Computed values

Formula, Space group, Method, max. atomic moment [Bohr magnetons], Js [T], "Lowest energy among non-FM spin configurations, referenced to FM [meV per magnetic atom]"
Fe4O5, "Cmcm, No. 63", r2SCAN+U, 3.96, 0.00, -86